Computed values

With r2SCAN+rVV10 with HSE06 band edges, we obtain for I4/mmm WSi2(001) on Cc BiScO3(010) (remark: this method failed a lab check: a barrier's change between two metals on one substrate) an electron barrier of 0.789 eV and a hole barrier of 2.80 eV.

With r2SCAN with HSE06 band edges, we obtain for Ta on AlP(110) (remark: this method failed a lab check: a barrier's change between two contacts on one III–V crystal; this method failed a lab check: a barrier's change between two nitrides or other such compounds on Si or Ge) an electron barrier of 0.495 eV and a hole barrier of 1.76 eV.

With r2SCAN+rVV10 with HSE06 band edges, we obtain for YH2(111) on Al4C3(0001) (remark: this method failed a lab check: a barrier's change between two metals on one substrate) an electron barrier of 0.366 eV and a hole barrier of 1.78 eV.

With r2SCAN+rVV10 with HSE06 band edges, we obtain for rock salt-type BaO(001) with a Bi(0001) overlayer an electron barrier of 1.99 eV.

Calculations on the Rh2Si/Si(111) contact with r2SCAN with HSE06 band edges yield an electron barrier of 0.647 eV and a hole barrier of 0.472 eV.

With r2SCAN+rVV10 with HSE06 band edges, we obtain for fluorite-type CaF2(111) with a W(110) overlayer an electron barrier of 3.55 eV.

With r2SCAN+rVV10 with HSE06 band edges, we obtain for P6/mmm LaZn5(0001) on P21 Te2O5(001) (remark: this method failed a lab check: a barrier's change between two metals on one substrate) an electron barrier of 0.284 eV and a hole barrier of 3.05 eV.

With r2SCAN+rVV10 with HSE06 band edges, we obtain for scheelite-type LiYF4(101) with an In(101) overlayer an electron barrier of 3.59 eV.

In the lab, Sb on CdTe shows a Schottky barrier for electrons of 0.76 eV (300 K, n-type, highest reported value) and a Schottky barrier for holes of 0.97 eV. Calculations on the Sb/CdTe(110) contact with r2SCAN with HSE06 band edges (remark: this method failed a lab check: a barrier's change between two contacts on one III–V crystal; this method failed a lab check: a barrier's change between two nitrides or other such compounds on Si or Ge) yield an electron barrier of 0.393 eV and a hole barrier of 0.850 eV.

With r2SCAN+rVV10 with HSE06 band edges, we obtain for Hf-terminated orthorhombic perovskite-type SrHfO3(101) with a Ba(110) overlayer an electron barrier of 0.756 eV.

Calculations on Pt(110) on YCuS2(001), coincidence cell 2 with r2SCAN+rVV10 with HSE06 band edges (remark: this method failed a lab check: a barrier's change between two metals on one substrate) yield an electron barrier of 1.57 eV and a hole barrier of 1.08 eV.

With r2SCAN+rVV10 with HSE06 band edges, we obtain for ScPt3(110) on ZnSnP2(110) (remark: this method failed a lab check: a barrier's change between two metals on one substrate) an electron barrier of 0.958 eV and a hole barrier of 0.759 eV.

In experiments on Ru on GaAs, the Schottky barrier for electrons is 1.09 eV (n-type). Calculations on the Ru/GaAs(001) contact with r2SCAN with HSE06 band edges (remark: this method failed a lab check: a barrier's change between two contacts on one III–V crystal; this method failed a lab check: a barrier's change between two nitrides or other such compounds on Si or Ge) yield an electron barrier of 0.674 eV and a hole barrier of 0.551 eV.

Calculations on Ni3Sn4(20-1) on Ag2SeO4(111) with r2SCAN+rVV10 with HSE06 band edges (remark: this method failed a lab check: a barrier's change between two metals on one substrate) yield an electron barrier of 0.164 eV and a hole barrier of 1.87 eV.

With r2SCAN+rVV10 with HSE06 band edges, we obtain for Ag(110) on BaTe2(112) (remark: this method failed a lab check: a barrier's change between two metals on one substrate) an electron barrier of 0.784 eV and a hole barrier of 0.296 eV.

With r2SCAN+rVV10 with HSE06 band edges, we obtain for Ta5Si3(101) on K3P(10-10) (remark: this method failed a lab check: a barrier's change between two metals on one substrate) an electron barrier of -0.00270 eV and a hole barrier of 0.876 eV.

Calculations on Rh(110) on AlAs(110), coincidence cell 2 with r2SCAN+rVV10 with HSE06 band edges (remark: this method failed a lab check: a barrier's change between two metals on one substrate) yield an electron barrier of 0.963 eV and a hole barrier of 1.02 eV.

With r2SCAN+rVV10 with HSE06 band edges, we obtain for Ag2F(01-11) on SrN2O6(110) (remark: this method failed a lab check: a barrier's change between two metals on one substrate) an electron barrier of 1.64 eV and a hole barrier of 4.14 eV.

With r2SCAN+rVV10 with HSE06 band edges, we obtain for monolayer HfS2 on Ir(100) (remark: the sheet didn't stay whole; this method failed a lab check: a barrier's change between two contacts, against spectra) an electron barrier of 0.690 eV and a hole barrier of 1.36 eV.

With r2SCAN+rVV10 with HSE06 band edges, we obtain for Ta(110) on BaSnO3(110) (remark: this method failed a lab check: a barrier's change between two metals on one substrate) an electron barrier of -0.892 eV and a hole barrier of 3.48 eV.

Calculations on P63/mmc WB2(0001) on P21/m V2O5(001) with r2SCAN+rVV10 with HSE06 band edges (remark: this method failed a lab check: a barrier's change between two metals on one substrate) yield an electron barrier of 0.246 eV and a hole barrier of 2.59 eV.

With r2SCAN+rVV10 with HSE06 band edges, we obtain for P63/mmc Zr(10-10) on P4/nmm BaHBr(001) (remark: this method failed a lab check: a barrier's change between two metals on one substrate) an electron barrier of 0.875 eV and a hole barrier of 3.20 eV.

Calculations on YSe(100) on GaSb(110), coincidence cell 2 with r2SCAN+rVV10 with HSE06 band edges (remark: this method failed a lab check: a barrier's change between two metals on one substrate) yield an electron barrier of 0.706 eV and a hole barrier of -0.0919 eV.

Calculations on Fm-3m HoS(100) on P-4m2 Si3Ge(110) [diamond structure (100)] with r2SCAN+rVV10 with HSE06 band edges (remark: this method failed a lab check: a barrier's change between two metals on one substrate; 4f levels left out) yield an electron barrier of 0.495 eV and a hole barrier of 0.330 eV.